Simulation summary

In2GeI8 (C2/m) by the RPA on a reaction (on r²SCAN's orbitals) → RPA reaction energy for release of solid iodine 0.31 eV per I atom